formula & space group & system & functional & remark & result \\
\hline
Zn$_2$WMoN$_4$(11$\bar{2}$0) & P$\bar{6}$m2 & 7.2 Å thick film & HISS & doubtful: the run may have ended in a false, metastable or unconverged electronic or spin state & E$_{vac}$ − E$_F$ 3.97 eV \\
Sn$_2$SbSe$_4$(100) & Fdd2 & 10.4 Å thick film & r2SCAN+rVV10 & - & DOS near E$_F$ (about ±0.2 eV) 0.242 states/eV per atom \\
PbSnSSe & Cm & P substituting for Se (next to 2 Pb and 3 Sn), 1 in 6 & r2SCAN+rVV10 & - & lattice parameter a 14.45 Å; unit-cell edge length b 4.099 Å; lattice constant c 8.704 Å; average bond length at the dopant site (5 nearest neighbors) 2.842 Å; lattice volume change on a per-atom basis -1.756 % \\
La$_5$Ir$_2$O$_{12}$ & C2/m & - & r2SCAN meta-GGA & - & lattice parameter a 12.88 Å; unit-cell edge length b 6.213 Å; lattice constant c 7.654 Å \\
V5Al3 & I4/mmm & (100) surface, 7.3 Å film & HISS & - & E$_{vac}$ − E$_F$ 4.45 eV \\
Hf$_2$NbGa & - & slab model of the (110) surface, around 7 angstroms thick, outermost gallium swapped out for aluminum & DFT (PBEsol) & - & avg. NN distance r$_{NN}$ 2.847 Å; z$_{max}$ − z$_{min}$ of the atomic positions 5.248 Å; separation between a replacement atom and the closest atom in the rest of the thin film 2.907 Å \\
Zr$_2$CoZn & P4/mmm & Ti substituting for Zr, on 1 of 16 sublattice sites & PBEsol+DMFT & - & max. long-lived d moment (PM state) 0.519 Bohr magnetons; max. instantaneous d moment 1.662 Bohr magnetons \\
Mg3In & P63/mmc & neutral Mg-on-In antisite, 24-atom cell & HISS & - & DOS near E$_F$ (about ±0.4 eV) 0.363 states/eV per atom \\